Calculated properties

amorphous In-Ga-Zn-O (In:Ga:Zn = 2:2:1), O atom (bonded to 2 In, 1 Ga and 1 Zn; 3.12 Å from the defect) at interstitial H (charge -1; as a hydroxyl; nearest metals Ga at 2.3 Å, In at 2.6 Å, In at 2.7 Å, Ga at 2.7 Å and In at 2.9 Å) by LAK on r2SCAN geometries (remark: such values missed their lab check; a learned potential made the glass; the structure isn't a minimum in HSE06; metals trap two of the electrons, and in HSE06 such forms are almost never as stable as charge +1) => ¹⁷O quadrupolar coupling constant C_Q -1.29 MHz
amorphous In-Ga-Zn-O (In:Ga:Zn = 4:1:1), O atom (bonded to 3 In and 1 Ga; 3.11 Å from the defect) at interstitial H (charge -1; as H on metal; nearest metals In at 1.9 Å, In at 2.2 Å, In at 2.5 Å, In at 2.6 Å and Zn at 3.2 Å) by r2SCAN (remark: such values missed their lab check; a learned potential made the glass; usually not the lowest form at this charge; includes a lasting rearrangement of the glass) => ¹⁷O quadrupolar coupling constant C_Q -2.94 MHz, electric field gradient asymmetry parameter 0.71